First-principles data

[r²SCAN+rVV10] amorphous Ge48Si16S36 (remark: a learned potential made the glass; this method failed its lab check; its conductivities tend to be low): AF thermal conductivity at 100 K = 0.238 W/mK, AF thermal conductivity at 150 K = 0.267 W/mK, AF thermal conductivity at 200 K = 0.280 W/mK, AF thermal conductivity at 250 K = 0.287 W/mK, AF thermal conductivity at 400 K = 0.296 W/mK, AF thermal conductivity at 500 K = 0.298 W/mK
[r²SCAN+rVV10] (SiO2)0.634(SrO)0.366 glass (remark: a learned potential made the glass): cv (harmonic, 500 K) = 0.714 J/g·K, cv (harmonic, 600 K) = 0.752 J/g·K
[r²SCAN+rVV10] N0.55Si0.4H0.05 glass (ρ = 2.577 g/cm³) (remark: a learned potential made the glass; the glass is under strong stress): high-frequency relative permittivity (ε∞) = 3.93, static permittivity εs = 8.03
[r²SCAN with HSE06's shift] Ta2O5-Ga2O3-HfO2 glass (19.8 mol% HfO2 and 15.3 mol% Ga2O3, balance Ta2O5) (remark: a learned potential made the glass): theoretical Tauc band gap = 4.740 eV, real part of the refractive index at 633 nm = 2.042